{"formula": "cubic Na3SbSe4", "sg": "I-43m", "case": "(001) surface, 7.4 Å film", "xc": "revPBE+D3(BJ)", "remark": "doubtful: it includes the strain energy of another functional's geometry", "surface energy [J/m²]": 0.54}
{"formula": "Ni2GeSi", "sg": "P21", "case": "(100) surface, 4.6 Å film", "xc": "DFT (PBE)", "remark": "doubtful: it includes the strain energy of another functional's geometry", "surface energy [J/m²]": 0.74}
{"formula": "Z phase (NbCrN)", "case": "(100) surface, 4.5 Å film", "xc": "DFT (PBEsol)", "remark": "doubtful", "surface energy [J/m²]": 3.40}
{"formula": "GaAl2NP2(100) slab", "sg": "I-4m2", "case": "7.3 Å film", "xc": "DFT (PBE)", "surface energy [J/m²]": 0.76}
{"formula": "PbCl2-type barium dichloride(001) slab", "case": "14.0 Å film", "xc": "PBEsol+D3", "remark": "doubtful: it includes the strain energy of another functional's geometry", "surface energy [J/m²]": 0.42}
{"formula": "NiAs-type SnCu(10-10) slab", "case": "3.6 Å film", "xc": "SevenNet-0 (machine-learned potential)", "surface energy [J/m²]": 0.48}
{"formula": "magnesium germanium nitride(11-20) slab", "sg": "P3m1", "case": "4.9 Å film", "xc": "PBE+D3(BJ)", "remark": "doubtful: it includes the strain energy of another functional's geometry", "surface energy [J/m²]": 1.62}
{"formula": "YAgTe2", "sg": "P-421m", "case": "(100) surface, 3.5 Å film", "xc": "DFT (r2SCAN)", "remark": "doubtful: it includes the strain energy of another functional's geometry", "surface energy [J/m²]": 0.56}
{"formula": "InGaAlSb3", "sg": "P3m1", "case": "(11-20) surface, 6.7 Å film", "xc": "DFT (PBE)", "surface energy [J/m²]": 0.44}
{"formula": "tungsten diphosphide(100) slab", "sg": "C2/m", "case": "14.9 Å film", "xc": "PET-OMAD-S (machine-learned potential)", "surface energy [J/m²]": 1.69}
{"formula": "Mg2ZnO3", "sg": "P-3m1", "case": "(10-10) surface, 5.1 Å film", "xc": "DFT (LDA)", "surface energy [J/m²]": 2.00}
{"formula": "rhenium antimonide (ReSb4)", "sg": "P-1", "case": "(010) surface, 12.9 Å film", "xc": "DFT (PBEsol)", "surface energy [J/m²]": 0.60}
{"formula": "HgCd2S2Se", "sg": "P3m1", "case": "(11-20) surface, 8.5 Å film", "xc": "DFT (r2SCAN)", "remark": "doubtful: it includes the strain energy of another functional's geometry", "surface energy [J/m²]": 0.33}
{"formula": "yttrium copper telluride (YCuTe2)", "sg": "P3m1", "case": "(11-20) surface, 6.4 Å film", "xc": "DFT (LDA)", "remark": "doubtful: it includes the strain energy of another functional's geometry", "surface energy [J/m²]": 0.73}
{"formula": "ordered Sc2In0.5Ga0.5(11-20) slab", "sg": "P-6m2", "case": "5.0 Å film", "xc": "DFT (PBE)", "surface energy [J/m²]": 1.10}
{"formula": "Sn2Ge4Se3Te3(010) slab", "sg": "Cm", "case": "6.3 Å film", "xc": "DFT (r2SCAN)", "remark": "doubtful: it includes the strain energy of another functional's geometry", "surface energy [J/m²]": 0.32}
{"formula": "GeSb2Se4(11-20) slab", "sg": "R-3m", "case": "5.7 Å film", "xc": "DFT (r2SCAN)", "remark": "doubtful: it includes the strain energy of another functional's geometry", "surface energy [J/m²]": 0.00}
{"formula": "PtNi6", "sg": "C2/m", "case": "(100) surface, 14.9 Å film", "xc": "PET-OMat-S (machine-learned potential)", "surface energy [J/m²]": 2.38}
{"formula": "WC-type niobium mononitride(11-20) slab", "sg": "P-6m2", "case": "10.4 Å film", "xc": "PET-OMat-S (machine-learned potential)", "surface energy [J/m²]": 2.73}
{"formula": "AlB2-type scandium diboride(11-20) slab", "case": "10.9 Å film", "xc": "PET-OMat-S (machine-learned potential)", "surface energy [J/m²]": 2.85}
{"formula": "alpha-Ga2O3", "sg": "R-3c", "case": "(0001) surface, 11.2 Å film", "xc": "DFT (PBE)", "remark": "doubtful: it includes the strain energy of another functional's geometry", "surface energy [J/m²]": 1.02}
{"formula": "Ga2AlP3", "sg": "P3m1", "case": "(11-20) surface, 3.9 Å film", "xc": "DFT (PBEsol)", "remark": "doubtful: it includes the strain energy of another functional's geometry", "surface energy [J/m²]": 0.73}
{"formula": "AlGaN2", "sg": "P3m1", "case": "(11-20) surface, 6.3 Å film", "xc": "DFT (PBE)", "remark": "doubtful: it includes the strain energy of another functional's geometry", "surface energy [J/m²]": 2.00}
{"formula": "Na3As-type trirubidium antimonide(0001) slab", "case": "16.7 Å film", "xc": "revPBE+D3(BJ)", "remark": "doubtful: it includes the strain energy of another functional's geometry", "surface energy [J/m²]": 0.27}